First-principles data

crystal  symmetry  case  method  remark  result
SiCl4 on δ-Ni2Si(100) in the b < a < c setting, Ni-terminated, precovered with Si (15.3 nm⁻²)  -  1.05 nm² cell  optB88-vdW//rev-vdW-DF2  the same calculation in rev-vdW-DF2 missed its lab check on clean surfaces; it binds differently on the clean surface  change in E_ads with respect to the pristine surface (positive = less strongly bound) 0.39 eV
cubic Ni3Si  #221  Co dissolved, rich limits set by the pure elements or spontaneous vacancies, ignoring other compounds  optB86b-vdW on r2SCAN geometries  not checked against measurements  Q_int (equilibrium, Ni-rich, from the most stable site) 3.57 eV; Q_int (equilibrium, Si-rich, from the most stable site) 4.17 eV
H_i in a-In-Sn-O (In:Sn = 9:1)  -  -  DD-PBE0  a learned potential made the glass; not checked against measurements  standard deviation across sites of the minimum activation energy for a single proton jump to another O, in the +1 charge state 0.23 eV
HF-induced splitting of Sn(OH)-OSnOH (SnO model cluster) at its Sn–O bond with H3O⁺ as co-reactant under aqueous conditions  -  3 further explicit waters, etchant at 1 mol/L, its parts already together, a path on which the metal first binds the new group  PBE0-D3(BJ)/SMD//B3LYP-D4  this method missed its lab check; includes the metal's uptake of water; the metal may hold too few waters; forms with a further bridge, which can be much lower, were left out  Gibbs energy change ΔG for forming the prereaction complex from the separated reactants at 25 °C -125.6 kJ/mol; G_rel of the 1st TS (forming Sn–F bond, 25 °C, zero at separated reactants) -108.6 kJ/mol; ΔG of the intermediate vs. separated reactants (bond intact, new ligand other than H2O on the metal, 25 °C) -155.5 kJ/mol; Gibbs free energy change from the separated reactants to the product complex at 25 °C -134.9 kJ/mol
(0001) face of beta-Si3N4 carrying 6.0 NH2 sites and 6.0 NH sites per nm²  -  band of the bend of NH bonded to Mo and Si (mixed with the Mo-N stretch of N bonded to C and Mo; one mode per cell) at the reacting site after the step N-H* + Mo(NtBu)2(NMe2)2 → N-Mo(NtBu)2(NMe2)* + HNMe2, 1.5 nm² cell  DFT-PBEsol  not checked against measurements; the product may have lower forms; rough, from few k-points  infrared band strength per cell, summed over the two in-plane axes 35 km/mol
bare InP(110)  -  band of the rock of CH3 bonded to N (the lower in wavenumber of 2 such; 3 modes per cell) at the reacting site after the step SiMe3(NMe2) → SiMe3* + NMe2*, 1.5 nm² cell  r2SCAN+rVV10  not checked against measurements; the product may have lower forms  infrared band strength per cell for out-of-plane polarisation 0.4 km/mol
Ir(111) + 1/4 ML O (fcc hollows, 2×2)  -  gain peak (mostly the umbrella of CH3 bonded to Pt; the higher in wavenumber of 2 such) in the infrared difference spectrum (after less before, reacting groups only, field normal to the surface, 20 cm-1 line width) of the step Pt(MeCp)Me3 → C9H15Pt* + H* (Pt(MeCp)Me3 dissociates at a C-H bond of the ring's methyl), 1.0 nm² cell  r2SCAN+rVV10  such values missed their lab check in r2SCAN+rVV10; the product may have lower forms  harmonic vibrational frequency 1278 1/cm
Ga-Zn-O in the amorphous phase (Ga:Zn at. ratio 2:1)  -  Ga atom (neighbours O at 1.80, 1.85, 1.88 and 1.93 Å; nearest metal Ga at 2.76 Å; 2.39 Å from the defect) at an O vacancy (charge +2; the missing O was bonded to 2 Ga and 1 Zn; nearest metals Ga at 2.0 Å, Ga at 2.4 Å, Zn at 2.9 Å, Ga at 3.0 Å and Zn at 3.7 Å)  DFT-r2SCAN  such values missed their lab check; a learned potential made the glass; includes a lasting rearrangement of the glass  ⁷¹Ga QCC (C_Q) -17.0 MHz; EFG tensor asymmetry 0.85
AcOH-assisted H₂O cleavage of the Si-N bond of Si(NH2)3-N(SiH3)2 in water (Si₃N₄ cluster model)  -  3 further explicit waters, etchant at 1 mol/L, associative path  PBE0-D3(BJ)/SMD//B3LYP-D4  this method missed its lab check; no saddle was found, so a constrained structure stands in for it  G_rel of the 1st TS (forming Si–O bond, 25 °C, zero at separated reactants) 20.0 kJ/mol
amorphous Ta2O5  -  reaction Ta-O + H2S → Ta-SH + H-O of one molecule with one Ta-O bond, at one 1.9 Å bond picked as typical, with the attacked Ta bonded to 6 O, and the leaving O to 2 Ta at an angle of 141° to the bond  transition-state theory on r2SCAN+rVV10  not checked against measurements; a learned potential made the glass; other bonds change too; may be several orders of magnitude too high; the search is unsure in glasses with a metal; the attacked bond doesn't fully break; no tunnelling or back reaction  lg k at 25 °C (rate constant k in s⁻¹, reactant molecule already beside the bond) 5.4; common logarithm of the rate per bond in s⁻¹ at sorption equilibrium with 1 bar of gas at 25 °C -34.0
Al(CH3)2Cl coadsorbed with a pre-existing acetylacetonate adlayer (2.5 acac per nm²) on an Al/Sc-terminated Al3Sc(111) slab  -  2.03 nm² cell, acac: acetylacetonate  rev-vdW-DF2  -  q_Bader(ads) -0.32 e; work function shift upon adsorption -0.07 eV; harmonic ν_max of the adsorbate 3042 1/cm
pristine Mo(110) slab  -  gain peak (mostly the C-O stretch of O bonded to C and two Mo; the 2nd highest in wavenumber of 3 such) in the infrared difference spectrum (after less before, reacting groups only, field normal to the surface, 20 cm-1 line width) of the step Ru(dmbd)(CO)3 → Ru(dmbd)(CO)2* + CO* (dmbd = 2,3-dimethylbutadiene), 1.1 nm² cell  r2SCAN+rVV10  such values missed their lab check in r2SCAN+rVV10; the product may have lower forms  harmonic vibrational frequency 1153 1/cm